{"formula": "MgAg2SiSe3S", "sg": "Pc, no. 7", "case": "temperature: 300", "xc": "HSE06", "lattice thermal conductivity along the most conductive direction at room temperature from the Boltzmann transport equation with HSE06 [W/mK]": 0.74, "average lattice thermal conductivity without isotope scattering at room temperature from the Boltzmann transport equation using HSE06 [W/mK]": 0.65, "relative weight of the four-phonon channel in the scattering of phonons that carry heat, from HSE06-based Boltzmann transport at room temperature [%]": 28.4, "mean free path above which phonons carry half of the heat at room temperature (Boltzmann transport, HSE06) [nm]": 46.3, "BTE-calculated a-axis lattice thermal conductivity κL at room temperature at the HSE06 level [W/mK]": 0.60, "phononic thermal conductivity κph parallel to the crystallographic b axis at room temperature from the BTE at the HSE06 level [W/mK]": 0.59}
{"formula": "CrBaF7", "sg": "P2_1/c, no. 14", "xc": "r²SCAN", "crystallographic density Dx [g/cm³]": 4.19, "decomposition energy (negative if stable) [meV atom⁻¹]": 18, "cohesive energy (E_coh) [eV/atom]": 4.32}